Simulation summary

## O vacancy plus added NH near the interface between amorphous Al2O3 and the amorphous In3GaZn2O8 beneath it, 0.4 Å deep in a-In3GaZn2O8, measured from interface 1
r²SCAN results
remark: one site in one model; one charge is only metastable; the glass itself may hold the carrier; includes a wider rearrangement of the stack; the same calculation in HSE06 missed its lab check
thermodynamic transition level ε(+4/+3) relative to the valence band maximum of amorphous In3GaZn2O8: -0.31 eV

## O_i near the a-HfO2/a-In3GaZn2O8 interface, 1.8 Å into the amorphous In3GaZn2O8 from interface 1, bonded to 1 Hf + 1 O at charge +2, bonded to 1 Hf + 2 Zn at charge -2
HSE results
remark: one site in one model; a metastable level; its depth differs with its charge; this method missed its lab check
thermodynamic transition level ε(-1/-2) relative to the valence band maximum of amorphous In3GaZn2O8: 1.24 eV
trap level (-1/-2) below EC of a-In3GaZn2O8: 1.02 eV
thermodynamic transition level ε(-1/-2) relative to the valence band maximum of amorphous HfO2: 1.59 eV
trap level (-1/-2) below EC of a-HfO2: 3.97 eV